[HSE06] monoclinic MgGa2TeS6 (C2/c): computed band gap = 2.30 eV
[HSE06] orthorhombic Ni3Pd3Pt2 (Immm): computed band gap = 0.00 eV
[HSE06] FrLiMgSe2 (I-4m2): computed band gap = 3.52 eV
[HSE06] tetragonal SrLa4Se5 (I4/mmm): computed band gap = 0.00 eV